Computed values

| crystal | space group | system | theory | result |
|---|---|---|---|---|
| MnTi | No. 221 | double counting: fixed, bands: pbesol, kelvin: 600 | PBEsol+DMFT at 600 K with a fixed double counting | magnetic-ion contribution to the states at the poorer edge of the DMFT gap (0 if there is no gap or a wide band sets it) 0.00 % |
| TiY2O2N2 | No. 160 | - | r²SCAN | net spin moment 0.00 μB per atom |